{"formula": "adsorbate-free Mo (110) facet", "case": "Cl atom (bonded to 3 Mo of the surface) of the adsorbed product of the step SiH2Cl2 → SiH2Cl* + Cl*, adsorption density 0.89 nm⁻²", "xc": "RPBE ΔSCF on r²SCAN+rVV10 geometries", "remark": "its lab check passed, but had no case like this; the product may have lower forms", "Cl 2p3/2 XPS peak position on a Fermi-referenced binding-energy scale calibrated with one measured line [eV]": 199.42}
{"formula": "bare Si(100), with buckled dimers (p(2×2))", "case": "Cl atom (bonded to Si of the surface; one of 2 alike) of reacted MoOCl4 (split into Cl2MoO (on Si) and 2 × Cl (on Si)), coverage 0.85 per nm²", "xc": "r²SCAN ΔSCF on r²SCAN+rVV10 geometries", "remark": "its lab check passed, but had no case like this; other products may be lower", "Cl 2p3/2 core ionization energy (relative to the vacuum level of the surface with no adsorbate, calibrated using one experimental peak) [eV]": 204.03}